crystal  symmetry  method  incompressibility [GPa]
hafnium nickel silicide (HfNi2Si2)  Fmmm, No. 69  PET-OMAD-S (machine-learned potential)  176